First-principles data

Within LDA, MgAl2Se4 (space group P-42m) (remark: doubtful) is found to have a mh* (harmonic average over directions) of 0.805 mₑ. Within GGA-PBEsol, Na6Ga2As3P (space group Cm) is found to have a mh* (harmonic average over directions) of 0.814 mₑ, a VRH shear modulus G of 10.31 GPa, a Young's modulus (Voigt–Reuss–Hill average) of 26.64 GPa, a Poisson's ratio νH in the Hill approximation of 0.291 and a polycrystalline longitudinal elastic wave velocity vl of 3.361 km s⁻¹.